Compound & Space group & System & Method & Result & experiment \\
\hline
C7H5P & Pc & - & DD-PBE0 & theoretical smallest direct gap 5.449 eV & - \\
K$_{3}$In$_{2}$Br$_{5}$ (potassium indium bromide) & I4/mmm & -3.6% biaxial strain parallel to (100) & HSE06 & theoretical smallest direct gap 2.123 eV & - \\
zirconium triselenide & P2$_{1}$/m & +3% biaxial strain parallel to (001) & HSE06+D3(BJ) & theoretical smallest direct gap 1.616 eV & - \\
CS2 & P42/mnm & at 1.5 GPa & HSE06+D3(BJ) & theoretical smallest direct gap 3.471 eV & - \\
InAlPSb & P-4m2 & keeping the GaAlPSb lattice & HSE06 & theoretical smallest direct gap 0.860 eV & - \\
C$_{18}$H$_{12}$IN$_{3}$O$_{3}$ & P-1 & - & HSE06+D3 & theoretical smallest direct gap 3.027 eV & - \\
ZnCdSe$_{4}$ (zinc cadmium selenide) & P2$_{1}$/c & +4.5% [001]/[010] shear strain & r2SCAN & theoretical smallest direct gap 1.283 eV & - \\
ZrPt$_{2}$S$_{6}$ (zirconium platinum sulfide) & C2/m & [010] axis strained by -1.5%, remaining dimensions unchanged & TASK & theoretical smallest direct gap 1.643 eV & - \\
PbNbNO$_{2}$ & P4/mmm & pressurized to 6 GPa & HSE06 & theoretical smallest direct gap 0.550 eV & - \\
Rb$_{2}$SI$_{4}$ & I4/mmm & - & HSEsol & theoretical smallest direct gap 2.588 eV; hole mass (harmonic mean over directions) 0.729 m_e & - \\
wurtz-kesterite Ag$_{2}$ZnSiS$_{4}$ & - & [010] axis strained by +3%, remaining dimensions unchanged & PBEsol & theoretical smallest direct gap 1.688 eV & unstrained Ag2ZnSiS4 (Pc): optical gap 3.28 eV \\
scheelite-type barium tungsten oxide & - & ε_[001] = -1.2%, uniaxial & HSE06 & theoretical smallest direct gap 6.364 eV; energy relative to the unstrained cell 0.569 meV/atom; uniaxial stress, positive in tension -0.718 GPa & - \\